HSE12s run on MoTe2 (space group P-6m2) finished: computed maximum gap around the Fermi energy = 1.175 eV, computed energy of the lowest unoccupied state relative to the highest occupied state = 1.175 eV; vs measured: MoTe2 (phase not stated): band gap = 1.0 eV (approximate)
HSE06 run on ReRb2FCl5 (space group I4mm, no. 107), S substitutional on Cl (S_Cl) (site 1 of 2), 1 in 20 finished: computed maximum gap around the Fermi energy = 1.894 eV, computed energy of the lowest unoccupied state relative to the highest occupied state = 1.894 eV, cell spin magnetic moment = 9 μ_B, largest single-site spin moment (m_max) = 1.653 μ_B
LDA run on Be2ZnTe3 (space group Cc) finished: computed maximum gap around the Fermi energy = 1.951 eV, computed energy of the lowest unoccupied state relative to the highest occupied state = 1.951 eV
LDA run on BaBiBO4 (space group C2/m) finished: computed maximum gap around the Fermi energy = 2.984 eV, computed energy of the lowest unoccupied state relative to the highest occupied state = 2.984 eV
HSE06 run on layered NbLiO2, Na substitutional on Li (Na_Li), 1 in 8 finished: computed maximum gap around the Fermi energy = 2.424 eV, computed energy of the lowest unoccupied state relative to the highest occupied state = 2.424 eV
HSE06 run on indium gallium arsenide In5GaAs6 (space group P3m1, no. 156) finished: computed maximum gap around the Fermi energy = 0.310 eV, computed energy of the lowest unoccupied state relative to the highest occupied state = 0.310 eV
r2SCAN+rVV10 run on ilmenite-type TiNiO3, Fe substitutional on Ti (Fe_Ti), 1 in 8 (remark: not the ground state) finished: computed maximum gap around the Fermi energy = 0.820 eV, computed energy of the lowest unoccupied state relative to the highest occupied state = 0.000 eV
HSE06 run on Cd5MgS2Te4 (space group P1, no. 1), Ga substitutional on Cd (Ga_Cd) (site 4 of 5), 1 in 10 finished: computed maximum gap around the Fermi energy = 0.763 eV, computed energy of the lowest unoccupied state relative to the highest occupied state = 0.000 eV